Computed values

* ZrAgSn intermetallic (#216): OFR2 formation energy -0.1 eV/atom
* Mg2Pd2Al (Immm): HSE06 density of states within about 0.2 eV of the Fermi level 0.335 states/eV per atom, shear modulus (Hill average) 30.07 GPa, Young's modulus (Hill average) 80.90 GPa, Poisson's ratio (Hill average) 0.345, longitudinal speed of sound in a polycrystal 4.817 km/s, transverse speed of sound in a polycrystal 2.342 km/s
* Ba2CuAgN (barium copper silver nitride) (#123): optB88-vdW density of states within about 0.2 eV of the Fermi level 0.549 states/eV per atom
* InAlPSb (Pmm2): HSE06 calculated smallest direct gap 0.930 eV